[RPBE//rev-vdW-DF2] the reaction NH3* → NH2* + H* on Mo(321) precovered with 1.8 acac per nm², 1.67 nm² cell, acac: acetylacetonate (remark: the layer has a lower arrangement that the search missed; any barrier to entering the layer is left out): transition-state energy relative to the gas-phase reactant = 0.16 eV
[rev-vdW-DF2] reaction Ir(MeCp)(cod)* → Ir(cyclo[CCH2CH2CHCHCH2CH2CH])(MeCp)* + H* on Ir(111) precovered with 5.6 CO per nm², 1.61 nm² cell, cod: 1,5-cyclooctadiene (remark: this method missed its lab check on clean surfaces' barriers; any barrier to entering the layer is left out): transition-state energy relative to the gas-phase reactant = -0.46 eV